Calculated properties

r2SCAN meta-GGA predicts that Y2Pt2In (space group P4/mbm, No. 127) has a plasma energy (a) of 4.2 eV and a plasma energy (c) of 4.6 eV.
r²SCAN and r²SCAN+rVV10 gives MgGaAlTe3Se (space group P1, No. 1) a highest polar longitudinal frequency of 357 cm-1.
r2SCAN meta-GGA predicts that Cu6GeMoS8 (space group P63mc) (at 300 K) has a lattice thermal conductivity of 6.2 W/(m K), an isotopically pure lattice thermal conductivity of 6.3 W/(m K), a lattice thermal conductivity in 100 nm grains of 2.6 W/(m K), a lattice thermal diffusivity of 3.1 mm²/s, an isochoric heat capacity of 1.98 MJ/(m³ K) and a heat capacity weighted anharmonic linewidth percent of frequency of 2.4.
HSE06 + SOC predicts that electrons in Ba(BF4)2 (space group C2/m) has a Seebeck coefficient at 600 K (doping 1e+18 per cm³) of -584 μV/K, a Seebeck coefficient at 600 K (doping 1e+19 per cm³) of -387 μV/K, a Seebeck coefficient at 600 K (doping 1e+20 per cm³) of -201 μV/K and a Seebeck coefficient at 600 K (doping 1e+21 per cm³) of -79 μV/K.
r2SCAN meta-GGA predicts that YScOSe2 (space group P4/nmm, No. 129) (for T = 300 K) has a median speed (heat carriers along the best direction) of 2.1 km/s and a median lifetime (heat carriers along the best direction) of 5.2 ps.
r²SCAN+rVV10 predicts that Ag2CuSbSe4 (space group I-42m, No. 121) has a percent change of axes for 1 percent of volume (a) of 0.41 and a percent change of axes for 1 percent of volume (c) of 0.18.
r²SCAN + SOC predicts that electrons in U2SiO8·2H2O (space group Fddd, No. 70) (remark: The electrons are so heavy that they may hop rather than move in bands, which the calculation assumes) has a Seebeck coefficient at 600 K (doping 1e+18 per cm³) of -841 μV/K, a Seebeck coefficient at 600 K (doping 1e+19 per cm³) of -642 μV/K, a Seebeck coefficient at 600 K (doping 1e+20 per cm³) of -444 μV/K and a Seebeck coefficient at 600 K (doping 1e+21 per cm³) of -244 μV/K.
r2SCAN meta-GGA gives SrMn2AsP (space group I4mm, No. 107) a rms displacement along one axis at 298 K (Sr) of 0.117 Å, a rms displacement along one axis at 298 K (Mn) of 0.094 Å, a rms displacement along one axis at 298 K (As) of 0.094 Å and a rms displacement along one axis at 298 K (P) of 0.095 Å.
PBEsol + SOC predicts that ThCu2Si2 (space group I4/mmm, No. 139) has a plasma energy of 3.6 eV, a root mean square Fermi speed of 0.55 ×10⁶ m/s, a states of both spins at Fermi level of 0.27 per eV per atom, an electron phonon coupling lambda of 0.25, a transport electron phonon coupling of 0.26 and a phonon energy below which half of the transport coupling lies of 13 meV.
r²SCAN+rVV10 gives CrW2Te2Se4 (space group Pc) (at 600 K) a frequency below which heat is carried (50%) of 63 cm-1 and a frequency below which heat is carried (90%) of 104 cm-1.
r²SCAN+U + SOC gives electrons in Ba2NiPtO6 (space group P-3m1, No. 164) (remark: The undoped crystal's own electrons and holes change the coefficient by 10 μV/K or more up to 10¹⁸ per cm³ at 900 K, and the second set's often at heavier doping and lower temperature too. Those values hang on the gap, and on giving electrons and holes the same relaxation time. HSE06 gives these bands a gap of 2.47 eV) a Seebeck coefficient at 300 K (doping 1e+18 per cm³) of -678 μV/K, a Seebeck coefficient at 300 K (doping 1e+19 per cm³) of -480 μV/K, a Seebeck coefficient at 300 K (doping 1e+20 per cm³) of -284 μV/K and a Seebeck coefficient at 300 K (doping 1e+21 per cm³) of -105 μV/K.
r²SCAN+rVV10 predicts that Hg3SiSe2F6 (space group P-3m1, No. 164) (remark: has imaginary modes; without LO-TO splitting) has a highest zone-center phonon frequency of 704 cm⁻¹.